Simulation summary

Formula & Symmetry & Case & Functional & Remark & Result & experimental value \\
\hline
In5AlP3Sb3 & Cm & Sn substituting for Sb (next to 4 In), 1 in 9 & PBEsol & doubtful & ΔE$_{sub}$ 0.67 eV & - \\
N$_{6}$Sc$_{5}$Y & P2/m & - & PET-MAD-S 1.6 (machine-learned potential) & - & modulus of rigidity (Hill average) 155.0 GPa; Young's modulus E in the Hill approximation 362.7 GPa; Poisson's ratio (Hill) 0.170; speed of sound (longitudinal, polycrystalline) 9.156 km s⁻¹; v$_{t}$ (polycrystal) 5.774 km s⁻¹; elastic Debye temperature θ$_{D}$ 830.1 K & - \\
Zr2Sn3Se10 & C2/m & - & PET-OMat-S+D3(BJ) (machine-learned potential) & - & volume per atom 25.3 Å3/atom & - \\
MgNbPt2 & P4/mmm & (110) surface, 8.1 Å film & PBEsol & - & work function Φ 4.53 eV & - \\
W2Al5 & P4/mbm & neutral Al-on-W antisite, 42-atom cell & HSE06 & - & average DOS within approximately ±0.4 eV of the Fermi level 0.271 states/eV per atom & - \\
Ca$_{3}$O$_{4}$Sr & Pm$\bar{3}$m & Bi at the Sr position, substituted fraction x = 1/4 & MS-PBEl & doubtful: the moment doesn't fit the electron count, so bands are partly filled on this k-mesh & M$_{tot}$ per cell 0.778 μB; largest on-site spin moment 0.024 μB & - \\
Al$_{2}$Pt$_{8}$Rh & C2/m & (001)-oriented surface, 11.8-Å-thick slab & HSEsol & - & work function Φ 4.92 eV & - \\
ZrGeO$_{4}$ (zirconium germanate) & I4$_{1}$/amd & P at the O position, substituted fraction x = 1/24 & HSE06 & - & theoretical largest gap near E$_{F}$ 1.852 eV; theoretical energy gap between occupied and unoccupied states 1.807 eV; M$_{tot}$ per cell 1 μB; largest on-site spin moment 0.392 μB & - \\
AuGa$_{6}$Ru$_{5}$ & Immm & (001)-oriented surface, 19.1-Å-thick slab & r²SCAN+rVV10+SOC & - & work function Φ 4.87 eV & - \\
Co$_{2}$Ni$_{3}$Pt$_{5}$ & C2/m & - & r2SCAN & - & heat of formation -0.15 eV/atom & - \\
GeNi$_{3}$Se$_{4}$ & I$\bar{4}$2m & - & HISS & - & theoretical bandgap energy 0.00 eV & - \\
sellaite (magnesium fluoride) & - & (110)-oriented surface, 9.8-Å-thick slab & PBEsol & - & theoretical minimum direct band gap 5.892 eV & bulk MgF2 (P42/mnm): band gap 12.0 eV \\
monoclinic Li2BrI & Cm & - & PBEsol & doubtful & harmonic average of the effective mass of holes over crystal directions 1.183 mₑ & - \\
GeSc$_{2}$Se$_{4}$ & I4$_{1}$/amd & Al at the Ge position, substituted fraction x = 1/4 & r2SCAN & - & lattice parameter a 7.918 Å; cell parameter along the c axis 11.27 Å; mean dopant-site bond length (CN = 4) 2.450 Å; volumetric strain based on volume per atom -2.248 % & - \\
H$_{6}$KRuY & F$\bar{4}$3m & - & evGW0@r²SCAN & - & theoretical largest gap near E$_{F}$ 3.712 eV; theoretical energy gap between occupied and unoccupied states 3.712 eV & - \\
CsHg & P$\bar{1}$ & Au at the Hg position (7-fold site), substituted fraction x = 1/16 & HSE06 & - & average DOS within approximately ±0.4 eV of the Fermi level 0.587 states/eV per atom & - \\
Cl$_{6}$InRbSn & P312 & (11$\bar{2}$0)-oriented surface, 3.5-Å-thick slab & HSE06 & - & theoretical minimum direct band gap 3.970 eV & - \\
Sn2Ge9Si & P3m1 & Ga substituting for Sn (site 1 of 2), 1 in 8 & r2SCAN & doubtful: the moment doesn't fit the electron count, so bands are partly filled on this k-mesh & theoretical energy gap between occupied and unoccupied states 0.000 eV & - \\
Ag$_{3}$Sn & - & (100) thin film, ~9 Å slab cut parallel to {11-20} of the hexagonal parent structure, with Pd occupying the outermost Ag sites & r2SCAN & doubtful & average DOS within approximately ±0.2 eV of the Fermi level 0.361 states/eV per atom & - \\
BaO$_{3}$ & Aea2 & (010)-oriented surface, 3.6-Å-thick slab & HSE06 & - & electron affinity (EA) 1.33 eV & - \\
Ca$_{3}$Y & P4/nmm & (001)-oriented surface, 21.5-Å-thick slab & WC & doubtful: it includes the strain energy of another functional's geometry & surface energy 0.68 J/m^2 & - \\
BaO$_{4}$SiSr & P2$_{1}$/m & - & HSE06 & - & lattice parameter a 5.646 Å; b-axis lattice constant 5.838 Å; cell parameter along the c axis 7.231 Å & - \\
Cs2Li3Br5 & C2/m & Te substituting for Br (4-fold site), 1 in 15 & PBEsol & - & ΔE$_{sub}$ 3.14 eV & - \\
SScSe & P$\bar{1}$ & neutral Se vacancy, 36-site supercell, all Δμ = 0 relative to the elemental phases & r2SCAN & - & defect formation enthalpy ΔH$_{f}$ 0.15 eV & - \\
Cr3Si-type triniobium aluminide & - & Ni at the Al position, substituted fraction x = 1/8 & optB88-vdW & doubtful: it includes the strain energy of another functional's geometry & ΔE$_{sub}$ 0.49 eV & - \\
Cl$_{3}$Li$_{2}$Tl & - & (010) thin film, thickness: approx. 8 Å, indexing: ordered cell, substitution: Rb for outermost Tl & HISS+SOC & - & theoretical bandgap energy 5.36 eV & - \\
Ag$_{2}$Au$_{4}$Pd$_{5}$ & P$\bar{1}$ & (100)-oriented surface, 9.5-Å-thick slab & HSE06 & - & work function Φ 4.99 eV & - \\
Y2NiAl4Si2 & I4/mmm & (101) surface, 8.0 Å film & PBEsol & doubtful & average DOS within approximately ±0.2 eV of the Fermi level 0.529 states/eV per atom & - \\
AuLaS$_{2}$ & Pc & neutral S vacancy (next to 2 Au), 32-atom host supercell & r2SCAN & - & maximum atomic displacement in the host lattice 0.641 Å & - \\
orthorhombic LaYO3 & Pnma & Ba substituting for Y, 1 in 8 & r2SCAN & - & lattice parameter a 6.120 Å; b-axis lattice constant 8.660 Å; cell parameter along the c axis 5.947 Å; mean dopant-site bond length (CN = 6) 2.584 Å; volumetric strain based on volume per atom 3.132 % & - \\
C$_{2}$Hf$_{2}$Ti & C2/m & - & r2SCAN & - & minimum atomic pair distance r$_{min}$ 2.094 Å & - \\
Se$_{8}$SnV$_{2}$Zr & C2 & 2D sheet, 1-layer-thick film & r²SCAN+D3(BJ) & - & heat of formation -0.76 eV/atom & - \\